crystal; space group; measured; theory; calculated density [g/cm³]; decomposition energy (negative if stable) [meV atom⁻¹]; cohesive energy of the solid [eV per atom]
cubic LuAP; Ia3̄, no. 206; LuAlO3 (perovskite, Pnma): density 8.34 g/cm³ (single crystal); r²SCAN; 7.40; 42; 6.86